Calculated properties

Formula, Functional, Remark, Charge on the chromium centre in the product by Hirshfeld partitioning [e]
addition CrO2Cl2(g) + N2H4(g) → CrO(NH2NH)(OH)Cl2(g), ωB97X-D3(BJ), spin-contaminated; hybrids probably favor this open-shell state too much, 0.63